First-principles data

Sn₃La₅ (space group P6₃/mcm) | r2SCAN+rVV10 | E_f: -0.84 eV per atom
Ti₂FeO₅ (110) surface (space group Cmcm) | r2SCAN+U (remark: with the H2O split) | H₂O adsorption energy (ΔE_ads) at a cationic metal or metalloid center: -1.04 eV | adsorption energy difference (H₂O minus NH₃) at a metal or metalloid cation site: 0.04 eV
Ce₃CaSe₄ (space group C2/m) | r2SCAN+rVV10 | maximum local moment m_max: 1.09 μ_B | saturation magnetization: 0.00 T | abs(P(EF)): 0.00 % | energy change from FM to the most stable non-FM ordering: -6 meV per magnetic atom
Ba3IrAu (space group P21/m), (100) surface | r2SCAN (remark: perhaps lowered by a distortion) | surface energy γ: 0.29 J/m2
monoclinic HfO2 (space group P21/c) | r2SCAN | depth of the electron polaron state below the conduction band minimum: 0.77 eV | self-trapping energy of the electron polaron: 0.08 eV
Sr2CuGa3 (space group Fmmm) | r2SCAN | bulk modulus B0: 47 GPa
Pd₂MgSb (space group Fm-3m), compare: mixture | LDA | V0 (LDA): 16.32 A^3/atom | E_f (LDA): -0.617 eV per atom
Hf₂N (space group P4₂/mnm), neutral vacant nitrogen site | r2SCAN with the RPA's correction | vacancy formation energy for the most electronegative species with RPA correction: 3.54 eV
TaMoC (space group C2/m), interstitial P | r2SCAN (remark: with the framework broken) | binding energy of an extra phosphorus atom to the host lattice: -2.18 eV
Ga₄In₂O₉ (10-13) surface (space group P-3c1) | r2SCAN | surface energy γ: 1.45 J/m2
SrGe(PO4)2 (space group C2/c), In on Sr's site | the study of a defect in HSE06 (with r2SCAN's lattice and size correction) | depth of the defect donor level from the conduction band edge (HSE06 hybrid functional): 3.51 eV | acceptor transition level of the defect above the valence band maximum (HSE06): 3.44 eV | HSE06 trap depth of the deepest defect level, relative to the nearest band edge: 3.12 eV
Sn₃TiCu₈S₁₂ (001) surface (space group P1) | r2SCAN (remark: may be polar) | surface energy γ: 0.34 J/m2
RhLaS₃ (space group Pnma) | r2SCAN+rVV10 | bulk modulus B0: 104 GPa
BaGe₄O₉ (space group P321) | r2SCAN+rVV10 | mass per unit volume: 5.16 g/cc | energy above the convex hull of competing phases: -15 meV atom⁻¹ | cohesive energy: 5.30 eV per atom; vs experimental value: BaGe4O9 (hexagonal): density = 5.09 g/cm³
Ca₇AgO₁₆ (011) surface (space group P1) | r2SCAN (remark: may be polar) | surface energy γ: 0.64 J/m2
Al₂Zn₃Y₃ (010) surface (space group Cmcm) | r2SCAN | r2SCAN-calculated energy of nondissociative adsorption of CH₄: -0.23 eV
Ra2Pb(AsO4)2 (space group R-3m) | HSE06 with spin-orbit coupling | calculated energy band gap: 4.86 eV
Pt₉Ni₂Mg (space group P4/mmm) | r2SCAN | volume per atom: 14.6 A^3/atom
NbHf₂B₆ (space group P6/mmm) | r2SCAN | shear modulus of elasticity: 232 GPa | Young modulus: 541 GPa
MoV₃O₆ (space group C2) | HSE06 | calculated energy band gap: 1.97 eV
Sc₂CdS₄ (space group Fd-3m), neutral vacant cadmium site | r2SCAN | M_tot(with vacancy) − M_tot(pristine): 0.00 μ_B
ScO (space group Pmmn), fluorine interstitial | r2SCAN | binding energy of an extra fluorine atom to the host lattice: 5.32 eV | volume occupied by a single inserted F atom: 11.0 Å3 | net spin moment change of the simulation cell after inserting one fluorine atom: 1.01 μ_B
Cu₅NaBr₁₂ (space group P-1) | r2SCAN+rVV10 | mass per unit volume: 4.66 g/cc | energy above the convex hull of competing phases: 37 meV atom⁻¹ | cohesive energy: 2.70 eV per atom
Bi₂SeS₂ (space group R-3m) | HSE06 | calculated energy band gap: 1.35 eV
In₂Sr₃P₄ (space group Pnnm) | r2SCAN+rVV10 | shear modulus of elasticity: 32 GPa | Young modulus: 79 GPa
ε-Cu₁₅Si₄ (111) surface | r2SCAN (remark: on the Cu6Si side of (111), C next to Cu, O to Si) | r2SCAN E_act for surface dissociation of CO₂ (gas-phase initial state): 0.694 eV
W₈Mg₁₅PbO₄₀ (space group Cm) | r2SCANh | E_f: -2.58 eV per atom
monoclinic Dy₂O₃, sodium interstitial | r2SCAN (remark: 4f moments left out) | volume occupied by a single inserted Na atom: 7.1 Å3 | net spin moment change of the simulation cell after inserting one sodium atom: 0.00 μ_B
PbBeP₂ (space group I-42d) | HSE06 | calculated Eg (direct): 0.91 eV | calculated E_gap with SO coupling: 0.69 eV
MnTi₅Sb₂ (space group I4/mcm) | r2SCAN | mass per unit volume: 6.31 g/cc | energy above the convex hull of competing phases: 4 meV atom⁻¹ | cohesive energy: 4.41 eV per atom | density of states at the Fermi energy: 0.93 per eV per atom
V₅O₁₂ (010) surface (space group P2₁/c), on: anion | r2SCAN+U | E_ads(H) on an anion: -1.01 eV
La3BiO6 (space group R-3) | r2SCANh | calculated energy band gap: 3.76 eV